First-principles data

Compound; Space group; System; Functional; Mean nearest-neighbour distance [Å]; Slab thickness d between the centres of the outermost atoms [Å]; Minimum nearest-neighbour distance [Å]
Mg6IrPd2; P-3m1; (10-10) slab, 7.9 Å film; r²SCAN; 2.629; 7.282; 2.502
Ru2NiCu5; P3m1; (11-20) slab, 5.1 Å film; GGA-PBEsol; 2.433; 3.633; 2.403